compound	symmetry	theory	calculated HOMO-LUMO gap [eV]
InGa₆As₅Sb₂	Imm2	r²SCAN	0.141